DFT results

r2SCAN meta-GGA predicts that rhombohedral WSb6O12 (#148) has a calculated band gap of 2.88 eV.
HSEsol gives triclinic ordered Cs0.5Li0.5GaSCl2 (#1) a calculated least direct gap of 4.92 eV, a calculated band gap with spin-orbit coupling of 4.78 eV, a density of 3.06 g/cm³ and an energy above competing phases of 24 meV/atom.
r2SCANh gives Sm4Si2O7Te3 (I41/amd) a static dielectric constant of 18.3.
r2SCAN meta-GGA gives TiAl3-type Ni3Ta(111) (ISPIN = 1) a work function of 4.48 eV.
r2SCAN meta-GGA gives LiTiPtIn (F-43m) a net magnetic moment of 0.00 μB/atom.
r2SCAN, harmonic gives trigonal Cu2DyBS4 (#152) (element: Dy) a root-mean-square displacement of Dy along one axis at 298 K by r2SCAN of 0.106 Å.
r2SCAN meta-GGA predicts that triclinic Sm2B4O9 (#2) has a density of 5.63 g/cm³ and an energy above competing phases of 4 meV/atom.
r2SCAN meta-GGA predicts that the (111) surface of TiTaB2 (Amm2) has a surface energy of 3.23 J/m2.
r2SCAN meta-GGA gives tetragonal Ta3TiSr4O12(001) (#123) a surface energy of 1.21 J/m2.
r2SCAN meta-GGA gives cubic Ir6La4O19 (#197) (remark: the magnetic order is undecided) a largest atomic moment of 0.62 μB, a magnetisation of 0.06 T and a lead of parallel spins over the best other order of -8 meV per magnetic atom.
r2SCAN meta-GGA gives monoclinic Al4BeS7 (#5) a formation energy of -1.24 eV/atom.
r2SCAN+U predicts that LiCuO2 (Fd-3m) has a bulk modulus of 139 GPa.
r2SCAN+rVV10 predicts that monoclinic NbNa2Se3 (#12) has a net magnetic moment of 0.00 μB/atom.
r2SCANh predicts that tetragonal GaZn2PN4 (#82) (remark: without LO-TO splitting) has a highest zone-center phonon frequency of 903 cm-1.
r2SCAN meta-GGA predicts that monoclinic SnZrO4 (#7) has a density of 6.41 g/cm³, an energy above competing phases of 43 meV/atom and a cohesive energy of 6.15 eV/atom.
r2SCAN+rVV10 gives cubic BiHgSrNa (#216) a formation energy of -0.71 eV/atom.